Simulation summary

DFT-r2SCAN run on Zr2GeO6 [P21/c, #14] finished: crystal density = 5.95 g/cc, decomposition energy (negative if stable) = 36 meV/atom, cohesive energy = 6.67 eV atom⁻¹
DFT-r2SCAN run on Nb4Ge3 [P63/mcm, #193] finished: crystal density = 8.41 g/cc, decomposition energy (negative if stable) = 49 meV/atom, cohesive energy = 5.80 eV atom⁻¹, electronic DOS g(EF) = 0.45 per eV per atom
DFT-HSE06 run on Ru2Sr4TeO12 [C2/m, #12] finished: calculated band-gap energy = 2.67 eV
DFT-r2SCAN run on TiHfScMgO6 [R3, #146] finished: average volume per atom = 11.2 Å^3/atom
DFT-r2SCAN run on B1 LiBr finished: crystal density = 3.51 g/cc, decomposition energy (negative if stable) = 7 meV/atom, cohesive energy = 3.19 eV atom⁻¹; vs experiment: density = 3464 kg/m³ (298 K), cohesive energy = 3.25 eV per atom (from formation heats)
DFT-r2SCAN run on LaCoHf2N4 [C2/m] finished: crystal density = 9.11 g/cc, decomposition energy (negative if stable) = 202 meV/atom, cohesive energy = 6.42 eV atom⁻¹, electronic DOS g(EF) = 0.11 per eV per atom
DFT-r2SCAN run on V3Te [Pm-3n, #223] finished: crystal density = 8.00 g/cc, decomposition energy (negative if stable) = 130 meV/atom, cohesive energy = 4.26 eV atom⁻¹, electronic DOS g(EF) = 0.61 per eV per atom
r2SCAN+U run on V10Ti3O16 [R-3m, #166] finished: crystal density = 4.84 g/cc, decomposition energy (negative if stable) = 4 meV/atom
r2SCAN+rVV10 run on PtSeO5 [P3, #143] finished: E_f = -0.56 eV atom⁻¹
DFT-r2SCAN run on Zr3N4 [Pnma, #62] finished: crystal density = 6.39 g/cc, cohesive energy = 6.94 eV atom⁻¹; vs experiment: Zr3N4 (phase not stated): density = 5.9 g/cm³
DFT-r2SCAN run on Li6Ta3Cl13 [Fm-3m], (100) surface finished: surface energy σ = 0.06 J/m2
DFT-r2SCAN run on SiAs9 [C2/m, #12] finished: total magnetic moment per atom = 0.00 μ_B/atom
r2SCAN+rVV10 run on V5La2Sb3 [Amm2, #38] finished: average volume per atom = 23.0 Å^3/atom
DFT-r2SCAN run on LaMgTiN3 [Fddd] finished: calculated direct gap Eg^dir = 0.54 eV
DFT-r2SCAN run on AuMn3 [Fm-3m, #225] finished: crystal density = 9.53 g/cc, cohesive energy = 3.44 eV atom⁻¹, electronic DOS g(EF) = 0.572 per eV per atom
r2SCAN+U run on VOF [P-1, #2] (remark: the magnetic order is undecided) finished: E(lowest non-FM order) − E(FM) = -49 meV per magnetic atom